{"formula": "adsorbate-free Mo(110)", "case": "surface Mo atom (bonded to 10 Mo, and to 2 C and Pt of the adsorbate; 0.1 Å above the adsorbate-free surface's top heavy atom) beside intact adsorbed Pt(MeCp)Me3, 0.89 nm⁻² coverage", "xc": "RPBE ΔSCF on r²SCAN+rVV10 geometries", "remark": "its lab check passed, but had no case like this; partly dissociated, with a bond stretched by over 18%", "Mo 3d5/2 core-level binding energy relative to EF (calibrated against one experimental peak) [eV]": 227.95, "ΔBE(Mo 3d5/2) vs. the substrate peak [eV]": 0.06}